## Mg4Zn3 (No. 191), In-for-Mg substitution (14-fold site), 1-in-24 replacement
r2SCAN+D3(BJ)-ATM results
energy of substitution: 0.18 eV

## MgCdZn2S4 (No. 156), Al-for-Cd substitution, 1-in-4 replacement
DFT-r2SCAN results
energy of substitution: 0.42 eV

## CdGa2SnO6 (No. 15), Sb-for-Sn substitution, 1-in-4 replacement
r2SCAN+D3(BJ)-ATM results
remark: doubtful: it includes the strain energy of another functional's geometry
energy of substitution: 1.78 eV

## SrNiCuZn (No. 160), Mn-for-Ni substitution, 1-in-8 replacement
WC results
remark: doubtful: it includes the strain energy of another functional's geometry
energy of substitution: 1.14 eV

## Mg2ZrRh (No. 216), Cd-for-Mg substitution (next to 4 Mg and 4 Zr), 1-in-16 replacement
MACE-MPA-0 (machine-learned potential) results
energy of substitution: -0.15 eV

## Sr2Pd3 (No. 15), Ta-for-Sr substitution, 1-in-12 replacement
DFT-r2SCAN results
energy of substitution: 3.16 eV

## Cu3Au-type MnNi3, Cd-for-Mn substitution, 1-in-8 replacement
DFT-r2SCAN results
energy of substitution: 1.63 eV

## Mg3RuZn8 (No. 156), Sn-for-Mg substitution (next to 1 Mg, 3 Ru and 12 Zn), 1-in-9 replacement
WC results
remark: doubtful: it includes the strain energy of another functional's geometry
energy of substitution: 0.95 eV

## ordered Sr0.5Ca0.5Si2 (No. 164), Sc-for-Ca substitution, 1-in-4 replacement
DFT-HSE06 results
remark: doubtful: it includes the strain energy of another functional's geometry
energy of substitution: 0.38 eV

## K2PbZrSe4 (P2/m), P substituting for Se (6-fold site), 1 in 16
DFT-PBEsol results
remark: doubtful
energy of substitution: 1.72 eV

## HfTi3Al2C2 (No. 156), Zr-for-Ti substitution (site 3 of 3), 1-in-12 replacement
DFT-r2SCAN results
energy of substitution: 0.26 eV

## Sc4HfRu (No. 123), W-for-Sc substitution (13-fold site), 1-in-16 replacement
DFT-HSE06 results
energy of substitution: 2.34 eV

## Mg3BN3 (magnesium boron nitride) (No. 123), Pb-for-B substitution, 1-in-8 replacement
SOGGA results
energy of substitution: 6.54 eV

## Cd6S5Se (No. 10), P-for-Se substitution, 1-in-4 replacement
r2SCAN+D4 results
energy of substitution: 2.25 eV

## YScInN3 (No. 59), Pb-for-In substitution, 1-in-8 replacement
DFT-HSE06 results
remark: doubtful: it includes the strain energy of another functional's geometry
energy of substitution: 2.69 eV

## MoW2O8 (No. 38), vanadium-for-W substitution (7-fold site), 1-in-6 replacement
DFT-HSE06 results
remark: doubtful: the cell isn't fully relaxed
energy of substitution: -0.93 eV

## PdCoO2 delafossite, Hf-for-Co substitution, 1-in-7 replacement
r2SCAN+rVV10 results
energy of substitution: -4.72 eV

## tetragonal Pt3Al (No. 127), Au-for-Al substitution, 1-in-8 replacement
DFT-HSE06 results
energy of substitution: 4.22 eV

## AgAuGa2Se4 (I-4), Cd substituting for Ag, 1 in 5
PET-OMat-S (machine-learned potential) results
energy of substitution: -0.38 eV

## KLiZnO2 (C2/m), Cd substituting for Zn, 1 in 6
DFT-HSE06 results
remark: doubtful: it includes the strain energy of another functional's geometry
energy of substitution: 1.38 eV

## stannite Cu2HgSnTe4, vanadium-for-Cu substitution, 1-in-8 replacement
PET-OMat-S (machine-learned potential) results
energy of substitution: 0.89 eV

## GeTe2 (germanium ditelluride) (No. 82), Al-for-Ge substitution, 1-in-10 replacement
DFT-HSE06 results
remark: doubtful: it includes the strain energy of another functional's geometry
energy of substitution: -0.71 eV

## WO2 (tungsten dioxide) (No. 225), In-for-W substitution, 1-in-8 replacement
DFT (LDA) results
remark: doubtful: it includes the strain energy of another functional's geometry
energy of substitution: -1.50 eV

## HfPd2Cu (No. 59), Zr-for-Hf substitution, 1-in-8 replacement
DFT-PBEsol results
energy of substitution: 0.07 eV

## Sr2Zn4AlSn3 (No. 115), La-for-Sr substitution, 1-in-8 replacement
SG4 results
remark: doubtful: it includes the strain energy of another functional's geometry
energy of substitution: -0.49 eV

## Ta4InC2As (No. 187), P-for-As substitution, 1-in-4 replacement
PET-OMAD-S (machine-learned potential) results
energy of substitution: -0.77 eV

## Hf6N2O (No. 162), Se-for-N substitution, 1-in-6 replacement
DFT-HSE06 results
energy of substitution: 2.83 eV

## NiAs-type aluminum arsenide (No. 194), Cr-for-Al substitution, 1-in-18 replacement
SevenNet-l3i5 (machine-learned potential) results
energy of substitution: 0.07 eV

## zinc-blende mercury selenide (No. 216), Cr-for-Hg substitution, 1-in-16 replacement
DFT (LDA) results
remark: doubtful: it includes the strain energy of another functional's geometry
energy of substitution: 1.03 eV

## Sr2HfPtO6 (No. 12), In-for-Hf substitution, 1-in-4 replacement
DFT-r2SCAN results
remark: doubtful
energy of substitution: 7.55 eV

## WMo2SnS8 (No. 187), Br-for-S substitution (site 1 of 4), 1-in-24 replacement
r2SCAN+D3(BJ) results
energy of substitution: 1.79 eV

## BaNb7O9 (No. 123), C-for-O substitution (site 1 of 4), 1-in-18 replacement
SevenNet-l3i5 (machine-learned potential) results
energy of substitution: 5.39 eV